| Compound | Space group | Case | Theory | Result | experiment |
|---|---|---|---|---|---|
| LaSbO | P21/m | - | HSE | theoretical electronic band gap 0.0 eV | - |
| Zn3Hg8CuSe12 | P1 | - | r2SCAN+rVV10 | heat of formation -0.4 eV/atom | - |
| OsPbO3 | Fd-3m | - | r2SCAN+rVV10 | maximum local moment m_max 0.79 μ_B; magnetization 0.00 T; spin polarization ratio at the Fermi energy (absolute value) 0.00 %; energy of the lowest non-ferromagnetic order relative to the ferromagnetic state -87 meV per magnetic atom | - |
| Al2Ge2O7 | C2/c | (11-1) surface | r2SCAN+rVV10 | depth of the conduction band minimum below the vacuum level in semilocal DFT 4.04 eV; E_vac − E_VBM (semilocal DFT) 8.49 eV | - |
| SiXe15N16H16O48F32 | Cm | - | r2SCAN+D4 | V/N 15 Å³/atom | - |
| ZrSr6O8 | Fm-3m | - | HSE | theoretical minimum direct band gap 5.32 eV | - |
| AuRbO2 | Cmcm | - | HSE | theoretical minimum direct band gap 3.76 eV | - |
| Al5Bi3O12 | Ia-3d | nitrogen substitutional on oxygen (NO) | r2SCAN, against HSE06's band edges | depth of the defect's deepest level from the nearer band edge 1.10 eV; nitrogen acceptor binding energy relative to the top of the valence band 1.10 eV | - |
| PtSc4Te | Pnma | - | r²SCAN | modulus of rigidity 39 GPa; Young's modulus (Y) 101 GPa | - |
| thortveitite (scandium pyrosilicate) | C2/m | - | r²SCAN | ρ_calc 3.39 g cm⁻³; ΔE vs. competing phases -31 meV atom⁻¹; atomisation energy per atom 6.83 eV/atom | density 3.39 g/cm³ |
| Zr2Al3 | Fdd2 | (010) surface | r2SCAN+rVV10 | γ_surf 2.3 J m⁻² | - |
| SrY2O4 | Pnma | (010) surface | r²SCAN | E_vac − E_VBM (semilocal DFT) 4.60 eV; depth of the conduction band minimum below the vacuum level in semilocal DFT 0.31 eV | - |
| Ga3CuMg3 | Imm2 | - | r²SCAN | modulus of rigidity 32 GPa; Young's modulus (Y) 82 GPa | - |
| PdSr2Ge | Amm2 | - | r²SCAN | bulk modulus B 40 GPa | - |
| BiInRb | P4/nmm | - | r2SCAN+rVV10 | elongation of the Wulff shape 1; ECS flatness 1.56; largest {hkl} Wulff area fraction 38 %; Wulff-averaged surface energy 0.25 J m⁻²; formation energy E_f of 5 nm NPs -0.296 eV/atom; degree of sphericity of the equilibrium crystal habit 0.88 | - |
| GaRuMg | I4mm | - | r²SCAN | magnetization M 0.0 Bohr magnetons per atom | - |
| Al2S3 | R-3m | - | vdW-DF-cx | ρ_calc 2.73 g cm⁻³; ΔE vs. competing phases 55 meV atom⁻¹ | Al2S3 (wurtzite): density 2550 kg/m³ |
| NdCsS2 | P63/mmc | - | r2SCAN+rVV10 | heat of formation -2.1 eV/atom | - |
| TcSc3 | P63/mmc | - | r2SCAN+rVV10 | ρ_calc 4.89 g cm⁻³; ΔE vs. competing phases 130 meV atom⁻¹; atomisation energy per atom 4.85 eV/atom; electronic density of states at the Fermi level N(EF) 0.63 per eV per atom | - |
| Al9Co2Sr | P6/mmm | - | r²SCAN | bulk modulus B 91 GPa | - |
| Bi3AsTe6 | R3m | - | r2SCAN+rVV10, harmonic | lowest Γ-point optical phonon frequency (r2SCAN, negative if imaginary) 12 cm-1; r2SCAN frequency of the highest-lying Γ phonon before the LO-TO correction 175 cm-1; min. cell-doubling phonon freq. (r2SCAN, imaginary as negative) 9 cm-1; largest imaginary phonon frequency (r2SCAN, given as negative, 0 if none) 0 cm-1; maximum phonon frequency (r2SCAN) 176 cm-1; mean vibrational frequency from the r²SCAN functional 85 cm-1 | - |
| SnCo15Mg16Ge16 | I-42m | - | r²SCAN | V/N 16 Å³/atom | - |
| Ru2ScSi | Fm-3m | - | r²SCAN | magnetization M 0.0 Bohr magnetons per atom | - |
| bcc vanadium metal | - | spin-unpolarized | r²SCAN | heat of formation 0.0 eV/atom | - |